Calculated properties

At the r2SCAN+rVV10 level, W$_2$CoPt$_2$Ni (P4mm, no. 99) (same cell size and shape as Fe$_2$CoPt$_2$Ni) shows a total magnetic moment per atom of 0.38 Bohr magnetons per atom.
According to rev-vdW-DF2, HfPt2Se3Te3 (Cm) has a heat of formation of -0.52 eV/atom.
At the PET-OMAD-S+D3(BJ) (machine-learned potential) level, BiAs$_7$S$_{12}$ (Pm, no. 6) (biaxially strained by +0.8% in the (010) plane) shows an E$_{strained}$ − E$_{unstrained}$ of 0.485 meV per atom and a half-trace of the in-plane stress tensor (compression negative) of 0.472 GPa.
At the r2SCAN meta-GGA level, Mg$_2$TiVIr$_2$Zn$_2$ (P$\bar{4}$m2, no. 115) shows an a of 4.360 Å, a c of 6.177 Å, a density ρ of 9.370 g/cm³ and a mean nearest-neighbor separation of 2.652 Å.
At the r2SCAN meta-GGA level, Fe7Al (Fm-3m) (remark: doubtful) shows a heat of formation of -0.03 eV/atom.
At the BEEF-vdW level, V2TaC2 (C2/c) (on the lattice of Zr2TaC2) shows a density of states within about 0.2 eV of the Fermi energy of 0.685 states/eV per atom, a spin polarisation in the vicinity of the Fermi level of 20.57 % and a largest atomic spin magnetic moment of 1.068 Bohr magnetons.
At the r2SCAN-L level, RuFeP2 (P21/m) shows a total magnetic moment per atom of 0.09 Bohr magnetons per atom.
At the HSE06+D3 level, chlorine (Pbca, no. 61) (pressure: 6 GPa) shows a calculated minimum direct energy gap of 3.485 eV and a direction-averaged hole mass m$_h$ (harmonic mean) of 1.786 m_e.